Computed values

At the rev-vdW-DF2 level, OH adsorbed on Mo(111) shows a minimum bond length from adsorbed-species oxygen to surface molybdenum of 2.11 angstrom and an O-H bond length of the adsorbed species of 0.97 angstrom.